KNaCaSn in F-43m, cubic | PET-MAD-S 1.6 (machine-learned potential) | volume: 30.3 Å³/atom
Hg3ZnS3Se in Pm, monoclinic | Stillinger-Weber (force field) | volume: 24.5 Å³/atom
La2Ni2GeAs in P-6m2, hexagonal | HSE06 | volume: 20.8 Å³/atom
Ca2AlSi3 in Imm2, orthorhombic | PBEsol | volume: 20.6 Å³/atom